compound, space group, case, method, "ρab (phonon-limited, 300 K) [μΩ cm]", c-axis resistivity due to electron-phonon scattering at room temperature [μΩ cm], electron-phonon coupling parameter, electronic mean free path ℓ at room temperature [nm]
Ti2NiAl8, P4/mmm, -, DFT-r2SCAN, 22.30, 47.74, 0.395, 5.925
PdRhIn2, P4/mmm, -, DFT-r2SCAN, 17.00, 11.66, 0.539, 11.26
Au2ZrAl, P4/mmm, -, DFT-PBEsol, 15.73, 27.56, 0.603, 5.667
InGaTe2, P4/mmm, at 6 GPa, DFT-r2SCAN, 18.33, 16.37, 0.645, 8.897